Simulation summary

According to r2SCAN on HSE06 geometries, Nb on Zr's site next to Y on Zr's site in monoclinic ZrO2 [P21/c] (charge +1, spin 1/2, about C1 symmetry, nucleus: Zr with 7 O at 2.07 to 2.19 Å, 2.19 Å from the atom with the most spin) (remark: the isotropic part is numerically unsure by about 3 MHz; the isotropic part lacks core polarization; in a test radical the isotropic part was over 25% off the all-electron value) has an a_iso(⁹¹Zr) of 9.32 MHz. At the r2SCAN-D4/SMD//B3LYP-D4 level, the aqueous cleavage of the Ge-Si bond of GeH(SiH3)(OH)-SiH3 (a cluster model of SiGe) by HF with H3O⁺ (3 further explicit waters, etchant at 1 mol/L, its parts already together, direct path with no adduct) (remark: this method missed its lab check) shows a free energy of the pre-reaction complex with respect to the isolated reactants at 25 °C of 12.3 kJ mol⁻¹, a free-energy barrier from the separated reactants at 25 °C for forming Ge–F and breaking Ge–Si with 3 H transfers of 152.3 kJ mol⁻¹ and a Gibbs energy ΔG of the post-reactive complex relative to the reactants at infinite separation (25 °C) of -5.3 kJ mol⁻¹. At the LDA + Kubo-Greenwood on PBEsol geometries level, silver atoms randomly occupying titanium lattice sites in titanium disilicide (TiSi2) [#70] (c = 6.2/100 per lattice site, or 19% relative to Ti sites only, static ions, directional average) shows a ρ_res of 180 micro-ohm cm and a specific residual resistivity of the defects ρ0/c of 29 μΩ cm per % of sites. At the r2SCAN+rVV10 level, the etch step SF6(g) → 3 F (each on 1 Ni) + SF3 (near the surface, with no covalent bond to it), where the SF3 is held as a cation (SF6 breaking its S-F bond) on clean Ni(111) (0.83 nm^2 surface supercell) shows a zero-point energy correction to the activation barrier, relative to the adsorbed state of -0.13 eV, a change in zero-point energy from the separated reactants to the transition state of -0.13 eV, a zero-point correction to the adsorption energy before reaction of 0 eV and a ZPE(product) − ZPE(separated reactants) of -0.18 eV. According to DFT (r2SCAN), chlorine trapped by the tantalum vacancy in tantalum disilicide (TaSi2) [#180] (remark: not checked against measurements) has a log₁₀ cv for 50% Cl trapping at 100 °C (cv in vacancies per host atom) of -57.1, a log₁₀ cv for 50% Cl trapping at 400 °C (cv in vacancies per host atom) of -31.9 and a log₁₀ cv for 50% Cl trapping at 800 °C (cv in vacancies per host atom) of -20.2. According to PBEsol (partly with r2SCAN force constants) + T-matrix and Boltzmann transport, In-site Pb in indium gallium zinc oxide (ZnInGaO4) [#160] (orientationally averaged, ordered configuration, 1×10²⁰ cm⁻³ defects in the +1 charge state, without scattering by free carriers) (remark: the same calculation in r2SCAN missed its lab check on dopants that give free carriers; the defect's scattering is probably a little low; the real, disordered material conducts heat much less well; probably a little high, from the phonon mesh) has a loss of lattice thermal conductivity (LTC) at 300 K of 12 % and a defect contribution to the thermal resistivity at 300 K of 5.9 m K/kW. At the HSE06 on r2SCAN geometries level, an O atom (bonded to 1 In, 1 Ga and 2 Zn at 1.89 to 2.18 Å) in amorphous InGaZnO_x (In/Ga/Zn molar ratio 2/1/3) (defect-free, melt-quenched sample 4) (remark: such values missed their lab check; a learned potential made the glass) shows an electric quadrupole coupling constant C_Q of the O-17 nucleus of -2.85 MHz. At the DFT (r2SCAN) level, an In atom (neighbours O at 2.06, 2.13, 2.14, 2.19, 2.26 and 2.53 Å; nearest metal Ga at 3.07 Å; 4.97 Å from the defect) at an O vacancy with one H 4.0 Å away (charge 0; as H on metal; the missing O was bonded to 2 In and 2 Ga; the metals nearest to the vacant site are In at 1.7 Å, Zn at 1.8 Å, Ga at 2.2 Å, Ga at 3.2 Å and Ga at 3.6 Å) in amorphous InGaZnO_x (In/Ga/Zn molar ratio 2/3/1) (remark: not checked against measurements; a learned potential made the glass; it may ionize in a larger cell; this method's Ga and In couplings were 30 to 70% too small in two measured radicals; the isotropic part lacks core polarization; this form is never the stable one in HSE06) shows a ¹¹⁵In hyperfine tensor average (Axx + Ayy + Azz)/3 of 111 MHz, a ¹¹⁵In HFCC (smallest-magnitude principal component) of 109 MHz, a second-strongest principal hyperfine coupling to the indium-115 nucleus of 110 MHz and a principal hyperfine parameter Aii of ¹¹⁵In (largest in magnitude) of 114 MHz. According to hybrid DFT (HSE06), Si-site P in zirconium silicate (ZrSiO4) [#141] (charge 0, spin 1/2, about Cs symmetry, nucleus: O with 1 Si at 1.61 Å and 2 Zr at 2.19 to 2.21 Å, 2.21 Å from the atom with the most spin, mean of 2 alike) (remark: this charge is never the stable one) has a ¹⁷O principal hyperfine coupling constant (smallest in magnitude) of 2.70 MHz, a ¹⁷O A-tensor eigenvalue of intermediate magnitude of 7.73 MHz, a ¹⁷O A-tensor eigenvalue of largest magnitude of 8.19 MHz and a core-polarization contribution to the ¹⁷O isotropic hyperfine coupling constant of 0.55 MHz. At the ωB97M-V/C-PCM//B3LYP-D4 level, the aqueous cleavage of the Si-Si bond of SiF3-SiH2PH2 (a cluster model of phosphorus-doped silicon) by OH⁻ (associative pathway, 3 additional explicit waters, etchant concentration 1 mol/L) (remark: this method missed its lab check; the change with temperature is unreliable) shows a log10 of the reaction rate per bond in 1/s from the Eyring equation at 80 °C with 1 M etchant of 3.4. According to DFT (r2SCAN), the 14 O atoms (those within 4 Å of the defect) at an O vacancy holding one H (charge -1; as H on metal; the missing O was bonded to 4 In; nearest metals In at 1.5 Å, In at 2.1 Å, In at 2.2 Å, In at 2.5 Å and Zn at 3.7 Å) in amorphous In-Ga-Zn oxide (In:Ga:Zn = 5:1:6) (remark: not checked against measurements; a learned potential made the glass; it may ionize in a larger cell; metals trap two of the electrons, and in HSE06 such forms are almost never as stable as charge +1; without the cell's charged background, about 0.2 eV higher per unit of positive charge) has an initial-state ⟨EB(defect) − EB(no defect)⟩ for the O 1s level of the same atoms of -0.07 eV. According to PBEsol ΔSCF on r2SCAN+rVV10 geometries, a Cl atom (in C2H6ClSi; bonded to Si) of reacted SiMe3Cl (split into C2H6ClSi (on C) and CH3 (on C)) on bare diamond(100), with symmetric dimers (2×1) (coverage 0.99 per nm²) (remark: not checked against measurements; other products may be lower) has a Cl 2p3/2 binding energy minus that of Cl bonded to Si in gaseous SiMe3Cl of -0.53 eV. At the PBEsol on rescaled r2SCAN geometries level, cleavage on the (001) plane of ZrAl3 [I4/mmm] (D023 structure, cut between atomic planes 2.14 Å apart, with 1 Al per cell outermost on one side and 2 Al per cell on the other) (remark: not checked against measurements; may be of another magnetic state) shows a Griffith work of fracture after relaxation in a 1×1 in-plane cell (both fracture surfaces together) of 3.50 J m-2, an unrelaxed cleavage energy (total for both faces) of 3.56 J m-2 and a rigid-block cohesive strength estimated at the separation of maximum traction in r2SCAN of 21.1 GPa. According to r2SCAN+rVV10, one Ne atom in amorphous Sc2O3 network (at rest in the lowest-energy site of one cell, centered 2.08 Å from the nearest atom of the pristine glass, shortest contact Ne–O 2.56 Å) (remark: a learned potential made the glass; bonds of the glass change) has a highest harmonic vibrational wavenumber of the guest in the rigid glass of 210 cm^-1, a 2nd highest harmonic frequency of the guest (host atoms fixed) of 140 cm^-1 and a 3rd highest harmonic normal-mode frequency of the gas species with the glass network fixed of 120 cm^-1. At the rev-vdW-DF2 level, the band of the O-H stretch of hydrogen-bonded OH bonded to Si (the lower in wavenumber of 2 such; one mode per cell) at the reacting site before the step O-H* + SiMe3(NC4H8) → O-SiMe2(NC4H8)* + CH4 on amorphous SiO2 with a surface OH density of 4.1 nm⁻² (supercell cross-section 1.5 nm²) (remark: one small patch, and a learned potential made the glass) shows an average length of the bonds undergoing the stretching vibration of 0.985 Å. At the rev-vdW-DF2 level, the reaction Hf(MeCp)(NH3)* → Hf(NH3)* + (MeCp)* on Hf/N-terminated HfN(100) (remark: this method puts whole depositions too far uphill) shows a ΔrE for separately adsorbed species of 0.90 eV. At the r2SCAN+rVV10 level, the band of the C-H stretch of CH bonded to two C and Ru (the higher in wavenumber of 2 such; 5 modes per cell) at the reacting site after the step RuCp2 → Ru(C5H5)* + C5H5* on clean Ru(0001) (supercell cross-section 1.0 nm²) (remark: not checked against measurements; the product may have lower forms) shows an integrated IR absorption intensity per cell, polarised along the surface normal of 2.0 km/mol. At the DD-RSH-CAM level, a Mn interstitial defect in α-silicon nitride (remark: a lower state may be missing; less sure for a partly filled d or f shell; this method missed its lab check) shows a (-2/-1) double acceptor level above the valence band of 5.96 eV and a (-2/-1) double acceptor level below the conduction band of 1.30 eV. According to r2SCAN ΔSCF on r2SCAN+rVV10 geometries, a Br atom (bonded to Si and Co of the surface) of reacted TiBr4 (split into Br3Ti (on Co and Si) and Br (on Co and Si)) on (111)-oriented CoSi2 with a bare surface ending in the atomic planes Si, Co, Si (surface concentration Γ = 0.91 nm⁻²) (remark: not checked against measurements; other products may be lower) has a Br 3d5/2 BE shift (after adding the work function of the surface without adsorbates, reference: Br attached to Ti in TiBr4 vapor) of -1.61 eV, a Br 3d5/2 BE shift, initial-state part (adsorbate-free surface WF added, reference: Br bonded to Ti in gas-phase TiBr4) of 0.79 eV and a Br 3d5/2 BE shift due to final-state effects, referenced to Br bound to Ti in TiBr4 vapor (WF of the adsorbate-free surface added to the BE) of -2.40 eV. According to HISS, interstitial silicon near the interface of SiO2 on Si3N4 (2.3 Å into the amorphous Si3N4 from interface 1, bonded to 2 N at charge +2, bonded to 1 N + 3 Si at charge -2, Fermi level at the VBM of amorphous Si3N4, against Si) (remark: one site in one model; includes a wider rearrangement of the stack; the defect moves or rebonds away from this site; not converged with the cell's size; not checked against measurements) has a ΔHf (q = -2) of 9.91 eV. At the r2SCAN+rVV10 level, the reaction O-H* + GeH4 → O-GeH3* + H2 (first ligand exchange) on hydroxylated α-Al2O3(0001), with 15.3 bridging OH per nm² (1.37 nm² cell) shows an E_HOMO (slab, vs. vacuum, before reaction) of -5.56 eV, an energy of the slab's lowest unoccupied state relative to the vacuum level before reaction of -0.60 eV and a μz(TS) − μz(initial surface) per cell with z pointing out of the surface of -0.58 e Å. At the rev-vdW-DF2 level, the reaction Ru(C6H6)(chd)* → Ru(cyclo[CH2CHCHCHCHCH])(C6H6)* + H* on Al-terminated RuAl(100) precovered with 22.3 Ru per nm² (1.61 nm² cell, chd: 1,3-cyclohexadiene) (remark: this method missed its lab check on clean surfaces' barriers; the barrier may be far too high, as the path may not begin at the reactant's lowest pose; the saddle has no imaginary mode on a rigid slab; the program warned about an electronic state; the search may have missed a lower arrangement of the layer; DFT didn't follow the whole path; it binds differently on the clean surface) shows a ΔΔE_TS (covered − clean, each vs. gas phase) of -5.54 eV. At the rev-vdW-DF2 level, the band of the Ge-H stretch of GeH bonded to Ge and two Si (one mode per cell) at the reacting site after the step O-H* + MoO2Cl2 → O-MoO2Cl* + HCl on Si0.5Ge0.5(100), with OH on each dimer's Si and H on its Ge, on alternate sides of the row (supercell cross-section 1.2 nm²) (remark: one random arrangement of the alloy; the product may have lower forms) shows an average length of the bonds undergoing the stretching vibration of 1.548 Å. At the DD-PBE0 on HSE06 geometries level, F on O's site next to Nb on Hf's site in monoclinic HfO2 [P21/c] (charge +1, spin 1/2, on the O site with 3 Hf at a mean 2.08 Å, about C1 symmetry) shows a total fluorine spin population of 0.03 electrons, a total hafnium spin population of 0.02 electrons, a total niobium spin population of 0.78 electrons and a total oxygen spin population of 0.16 electrons.